Calculated properties

## (CH3)3SiN(CH3)2 at a process temperature of 140 °C
B3LYP-D3(BJ) energies with OrbMol vibrations in transition-state theory results
log10 of the selectivity for oxide: 10.6

## BaTh2Pt3 in #63
PBE results
net magnetic moment: 0.00 μB per atom